DFT results

Q: What does r²SCAN give for the (112̄0) face of Ti₃Rh₂Cd₃ (P6̄2m)?
A: The surface energy is 1.68 J/m².

Q: What does BEEF-vdW, on RPBE's structures give for the (001) face of NbSiAs (P4/nmm)?
A: The adsorption energy of H by BEEF-vdW is 0.13 eV.

Task: estimate the RPBE result for the (001) surface of Cu3Se2 (P-421m).
Answer: adsorption energy of H by RPBE 0.44 eV, adsorption energy of OH by RPBE 1.08 eV and adsorption energy of H less that of OH by RPBE -0.65 eV

Task: estimate the r2SCAN+rVV10 result for Sr₃PdGe₃ (C2/m).
Answer: volume 26.2 Å³ per atom

Q: What does r²SCAN give for the (110) face of Li₂NiGa (F4̄3m) (NM calculation)?
A: The work function is 3.78 eV.

Task: estimate the r²SCAN result for the (001) surface of stannite Cu2HgSiTe4 (I-42m) (remark: on (001), O next to Cu, H to Te).
Answer: barrier to splitting gaseous H2O in r2SCAN 1.32 eV and transition-state energy for splitting H2O in r2SCAN 1.318 eV

Task: estimate the r2SCAN, against HSE06's band edges result for N on O's site in Mg6NiO8 (Fm-3m).
Answer: defect's donor level, below the conduction-band bottom 1.88 eV, defect's acceptor level, above the valence-band top 2.60 eV, defect's deepest level, from the nearer band edge 1.31 eV, peak of the defect's emission 1.85 eV and defect's classical barrier to capture 1.13 eV

Q: What does r²SCAN give for Sc₃MgPt₂ (Fd3̄m)?
A: The theoretical band gap is 0.00 eV.

Q: What does r2SCAN+rVV10 give for the (131) face of Au₃Pb₂ (Fdd2)?
A: The surface energy is 0.81 J/m².

Task: estimate the r²SCAN result for Co₂RuSn₃ (Pmma).
Answer: density 8.82 g/cm³, energy above competing phases 110 meV/atom, cohesive energy 4.24 eV/atom and states at Fermi level 0.46 per eV per atom

Q: What does HISS give for CuGaSeS (I2₁2₁2₁)?
A: The theoretical band gap by HISS is 2.31 eV and the theoretical excess of the least direct gap over the band gap by HISS is 0.00 eV.
Experiment gives CuGaSeS (I-42d) an optical gap of 1.92 eV (temperature not clearly stated, probably 77 K, absorption).

Task: estimate the r²SCAN result for interstitial Si in Ta3AlC (Cmcm) (remark: with one C atom pushed out of its site).
Answer: volume that one added Si atom takes up 21.4 Å³